First-principles data

At the r²SCAN+rVV10 level, K₂PdSe₂ (Immm) (evaluated at temperature T = 300 K) shows a median mean free path (MFP) of heat-conducting phonons of 19 nm, a κ-weighted median phonon speed of 2.1 km s⁻¹ and a τ_median of heat-conducting phonons of 8.0 ps.
At the HSE06 + spin-orbit coupling level, B2 rhodium aluminide (Pm3̄m) shows a thermopower of the undoped material at room temperature assuming DOS-proportional scattering of 6 μV/K, a thermopower of the undoped material at 600 K assuming DOS-proportional scattering of 13 μV/K and a thermopower of the undoped material at 900 K assuming DOS-proportional scattering of 19 μV/K.
According to r²SCAN and HSE06, Ba₂CuZnO₄ (P4/mmm) has a frequency of the highest polar LO mode of 814 cm^-1.
According to r²SCAN + spin-orbit coupling, holes in C12H22CaO14 (C2) (remark: The holes are so heavy that they may hop rather than move in bands, which the calculation assumes) has a maximum S²σ/τ at room temperature of 5.7 ×10¹⁰ W/(m K² s), a maximum S²σ/τ at 600 K of 8.5 ×10¹⁰ W/(m K² s) and a maximum S²σ/τ at 900 K of 12 ×10¹⁰ W/(m K² s).